AlMgRu4Sc2 [P4/mmm] by r2SCAN -> unit-cell parameter a 4.406 Å, lattice constant c 6.251 Å
Ag3GaIn2Se6 [C2], lead replacing indium (site 1 of 3), 1 in 4 by r2SCAN -> unit-cell parameter a 8.631 Å, lattice constant b 11.79 Å, lattice constant c 13.68 Å, average distance from the dopant site to its 4 nearest neighbors 2.821 Å, lattice volume change on a per-atom basis 1.906 %
Au5Cu2 [C2/c] by r2SCAN -> unit-cell parameter a 12.82 Å, lattice constant b 4.771 Å, lattice constant c 7.332 Å, calculated density 16.50 g cm⁻³, mean nearest-neighbor separation 2.712 Å, angle between the a and c axes of the conventional cell 93.86 deg
BaZnAlSi2 [I-4m2] by r2SCAN -> unit-cell parameter a 4.524 Å, lattice constant c 10.23 Å
MnZnGa2 [P4/mmm] by r2SCAN -> unit-cell parameter a 3.917 Å, lattice constant c 3.835 Å
Y2SiS [I41/amd] by r2SCAN -> unit-cell parameter a 5.705 Å, lattice constant c 11.44 Å, calculated density 4.244 g cm⁻³, mean nearest-neighbor separation 2.853 Å, average bond length from Si to its 6 closest atoms 2.856 Å
GaHfNi [P-62m], zinc replacing gallium, 1 in 9 by r2SCAN -> unit-cell parameter a 6.848 Å, lattice constant c 3.355 Å, average distance from the dopant site to its 4 nearest neighbors 2.535 Å, lattice volume change on a per-atom basis -0.113 %
Co4Cu2NiPd [P4/mmm] by r2SCAN -> unit-cell parameter a 3.496 Å, lattice constant c 7.582 Å, calculated density 9.462 g cm⁻³, mean nearest-neighbor separation 2.472 Å, average bond length from Ni to its 12 closest atoms 2.504 Å
GaInN7Sc5 [R3m] by r2SCAN -> unit-cell parameter a 3.184 Å, lattice constant c 54.28 Å
Rh3Pt [Pm-3m], Au substituting for Rh, 1 in 24 by r2SCAN -> unit-cell parameter a 3.846 Å, average distance from the dopant site to its 12 nearest neighbors 2.761 Å, lattice volume change on a per-atom basis 0.831 %
Al5Ni4Rh [P4/mmm] by r2SCAN -> unit-cell parameter a 2.892 Å, lattice constant c 14.42 Å, calculated density 6.505 g cm⁻³, mean nearest-neighbor separation 2.494 Å, minimum atomic pair distance r_min 2.484 Å
CaIr2Zr [P4/mmm] by r2SCAN -> unit-cell parameter a 3.239 Å, lattice constant c 7.175 Å, calculated density 11.38 g cm⁻³, mean nearest-neighbor separation 2.844 Å, minimum atomic pair distance r_min 2.773 Å
GaIr2Ti [P4/mmm], aluminum replacing gallium, 1 in 8 by r2SCAN -> unit-cell parameter a 4.084 Å, lattice constant c 3.444 Å, average distance from the dopant site to its 12 nearest neighbors 2.739 Å, lattice volume change on a per-atom basis -0.067 %
ordered Ag2Se0.25Te0.75 [P1], phosphorus replacing tellurium (site 1 of 3), 1 in 6 by r2SCAN -> unit-cell parameter a 4.693 Å, lattice constant b 7.381 Å, lattice constant c 7.891 Å, average distance from the dopant site to its 6 nearest neighbors 2.508 Å, lattice volume change on a per-atom basis -3.237 %
TiNb2Mo [Fm-3m], W substituting for Nb, 1 in 32 by r2SCAN -> unit-cell parameter a 6.462 Å, average distance from the dopant site to its 8 nearest neighbors 2.758 Å, lattice volume change on a per-atom basis -0.232 %
HP2-S2Si, gold replacing silicon (site 3 of 3), 1 in 12 by HSE06 -> unit-cell parameter a 7.692 Å, lattice constant b 7.942 Å, lattice constant c 15.49 Å, lattice volume change on a per-atom basis 10.97 %
Pd3Te4 [C2/m], selenium replacing tellurium (4-fold site), 1 in 16 by r2SCAN -> unit-cell parameter a 13.24 Å, lattice constant b 4.165 Å, lattice constant c 6.964 Å, average distance from the dopant site to its 4 nearest neighbors 2.619 Å, lattice volume change on a per-atom basis -0.876 %
InGa2Al5As8 [Cm], Zn substituting for Al (site 1 of 5), 1 in 10 by r2SCAN -> unit-cell parameter a 26.62 Å, lattice constant b 4.032 Å, lattice constant c 7.019 Å, average distance from the dopant site to its 4 nearest neighbors 2.455 Å, lattice volume change on a per-atom basis -0.218 %
chalcopyrite As2SiZn [I-42d], gold replacing zinc, 1 in 16 by r2SCAN -> unit-cell parameter a 5.628 Å, lattice constant c 10.88 Å, average distance from the dopant site to its 4 nearest neighbors 2.506 Å, lattice volume change on a per-atom basis 0.328 %
AsIrZr [P31m] by r2SCAN -> unit-cell parameter a 6.601 Å, lattice constant c 3.986 Å
At6VZr [P-31m] by r2SCAN+D3(BJ) -> unit-cell parameter a 7.395 Å, lattice constant c 6.876 Å
T′-CuLa2O4, magnesium replacing copper, 1 in 5 by PBEsol -> unit-cell parameter a 3.981 Å, lattice constant c 12.44 Å, average distance from the dopant site to its 4 nearest neighbors 2.035 Å, lattice volume change on a per-atom basis 0.544 %
RaBiO2I [Cmcm], Se substituting for I, 1 in 8 by HSE06 -> unit-cell parameter a 6.182 Å, lattice constant b 14.89 Å, lattice constant c 5.850 Å, average distance from the dopant site to its 21 nearest neighbors 4.153 Å, lattice volume change on a per-atom basis -0.441 %
L10 NiPt [P4/mmm], cadmium replacing platinum, 6.25% Cd by PBEsol -> unit-cell parameter a 2.691 Å, lattice constant c 3.567 Å, average distance from the dopant site to its 12 nearest neighbors 2.670 Å, lattice volume change on a per-atom basis 0.681 %